DFT results

1. InGaZnO4 quenched into the amorphous state at 3 K ps⁻¹, O atom (bonded to 2 In and 1 Ga; 3.57 Å from the defect) at an O vacancy holding two H (charge +2; as one H on metal and a hydroxyl; the missing O was bonded to 2 In and 1 Ga; nearest metals Ga at 1.9 Å, In at 2.0 Å, In at 2.3 Å, Ga at 3.3 Å and Zn at 3.6 Å): LAK on r²SCAN geometries (remark: such values missed their lab check; a learned potential made the glass) electric quadrupole coupling constant C_Q of the O-17 nucleus 3.80 MHz